Computed values

r²SCAN+rVV10//rev-vdW-DF2 predicts that adsorbed RuCl(CO)$_3$ on Al/Ru-terminated RuAl(110) (remark: the same calculation in rev-vdW-DF2 missed its lab check; the slab's lower magnetic state isn't used) has a formation energy (against Ru(s), CH4(g), H2O(g), HCl(g) and H2(g)) of 1.91 eV.

optB88-vdW//rev-vdW-DF2 predicts that OC(O)CC(O)O/Ir(100) (remark: the same calculation in rev-vdW-DF2 missed its lab check) has a formation energy (against H2O(g), CH4(g) and H2(g)) of 4.27 eV.

r²SCAN predicts that interstitial H near the interface of Al2O3 on cation-terminated In0.5Ga0.5As(001) (0.4 Å into the amorphous Al2O3 from interface 1, the upper cation-terminated (001) face of In0.5Ga0.5As against Al2O3, bonded to 1 O at charge +1, bonded to 1 In at charge -1, Fermi level at the VBM of In0.5Ga0.5As, against H2 molecules) (remark: one site in one model; includes a wider rearrangement of the stack; not converged with the cell's size; not checked against measurements) has a formation energy (charge -1) of 1.24 eV.

HSE06+D3(BJ) predicts that an S vacancy near the interface of amorphous HfO$_2$ on single-layer MoS$_2$ (1.5 Å into the monolayer MoS2 from interface 1, at a site bonded to 3 Mo, Fermi level at the VBM of monolayer MoS2, against orthorhombic S8) (remark: one site in one model; not checked against measurements) has a formation energy (charge +1) of 3.39 eV, a formation energy (charge 0) of 3.59 eV and a formation energy (charge -2) of 7.01 eV.

rev-vdW-DF2 predicts that incoming O atom adsorbed on Mo(321) with 7.2 Cl per nm² already on the surface (slab area 1.11 × 10⁻¹⁴ cm² per cell) (remark: this method missed its lab check on clean surfaces) has a formation energy (against H2O(g) and H2(g)) of -1.33 eV and a change in adsorption energy from the clean surface (positive if weaker) of 0.49 eV.

optB88-vdW//rev-vdW-DF2 predicts that PF/Rh(100) (remark: the same calculation in rev-vdW-DF2 missed its lab check) has a formation energy (against HF(g), PH3(g) and H2(g)) of -3.45 eV.

rev-vdW-DF2 predicts that SiH$_2$I* on iPr-DAD-precovered Si-terminated CoSi$_2$(111) (0.7 iPr-DAD per nm²) (1.49 nm² cell, iPr-dad: 1,4-diisopropyl-1,4-diazabutadiene) (remark: this method missed its lab check on clean surfaces) has a formation energy (against SiH4(g), HI(g) and H2(g)) of -2.01 eV.

rev-vdW-DF2 gives Hf(MeCp)(CH3) adsorbed on Si-terminated HfSi(210) (axes b < c < a) (remark: this method missed its lab check) a formation energy (against Hf(s), CH4(g) and H2(g)) of 4.33 eV.

RPBE//rev-vdW-DF2 predicts that CH$_2$OH adsorbed on Ru(10-15) already carrying 8.9 O adatoms per square nanometre (slab area 1.35 × 10⁻¹⁴ cm² per cell) (remark: the same calculation in rev-vdW-DF2 missed its lab check on clean surfaces; the search may have missed a lower arrangement of the layer) has a formation energy (against CH4(g), H2O(g) and H2(g)) of 1.72 eV and a change in adsorption energy from the clean surface (positive if weaker) of 0.57 eV.

r²SCAN predicts that a Ga vacancy near the interface of SiO2 on the polar faces of Al0.25Ga0.75N (5.8 Å into the Al0.25Ga0.75N from interface 1, the metal face, (0001), of Al0.25Ga0.75N against SiO2, at a site bonded to 4 N, Fermi level at the VBM of Al0.25Ga0.75N, against α-Ga) (remark: one site in one model; the defect moves or rebonds away from this site; an unsure charge correction; not checked against measurements) has a formation energy (charge +3) of 6.32 eV.

r²SCAN predicts that oxygen interstitial near the heterointerface of an amorphous HfO$_2$ film on amorphous InGaZnO$_4$ (located 5.5 Å inside the amorphous HfO$_2$ layer from interface 2, coordinated by 2 Hf + 1 O at charge +2 and by 3 Hf at charge -2, Fermi level set to the amorphous InGaZnO$_4$ VBM, chemical potential from the O$_2$ molecule) (remark: one site in one model; the defect moves or rebonds away from this site; not checked against measurements) has a formation energy (charge +2) of -0.15 eV and a formation energy (charge 0) of 0.58 eV.

RPBE//rev-vdW-DF2 predicts that CCHCHCCCHCHC/Pt(111) (remark: the same calculation in rev-vdW-DF2 missed its lab check) has a formation energy (against CH4(g) and H2(g)) of 11.41 eV.

HISS gives interstitial Si near the interface of Si4O5N2 on Si(001) (1.2 Å into the Si from interface 1, bonded to 1 N + 1 O + 1 Si at charge +2, bonded to 1 N + 3 Si at charge 0, Fermi level at the VBM of Si, against Si) (remark: one site in one model; not checked against measurements) a formation energy (charge +2) of 2.22 eV, a formation energy (charge +1) of 2.95 eV and a formation energy (charge 0) of 3.44 eV.

HISS predicts that Fe substituting for In near the a-HfO$_2$/a-In$_3$GaZn$_2$O$_8$ interface (0.7 Å into the amorphous In3GaZn2O8 from interface 2, at a site bonded to 6 O, Fermi level at the VBM of amorphous In3GaZn2O8, against bcc Fe and tetragonal In) (remark: one site in one model; includes a wider rearrangement of the stack; a hybrid's energy for a metal is a doubtful reference; not checked against measurements) has a formation energy (charge +1) of -1.24 eV.

optB88-vdW//rev-vdW-DF2 gives a Mo(PF$_3$)$_2$ surface species on tetragonal MoSi$_2$(110) with Mo and Si in the outermost layer (remark: the same calculation in rev-vdW-DF2 missed its lab check; a ligand is bound by another atom than usual) a formation energy (against Mo(s), HF(g), PH3(g) and H2(g)) of -4.59 eV.

rev-vdW-DF2 gives cyclo[CCHCHCHCH]/C54-TiSi$_2$(131), Si/Ti termination, axes a < b < c (remark: this method missed its lab check) a formation energy (against CH4(g) and H2(g)) of 4.18 eV.